formula & symmetry & method & ε_s \\
\hline
GaScO3 & P63/mmc, hexagonal & DFT-r2SCAN & 22.9 \\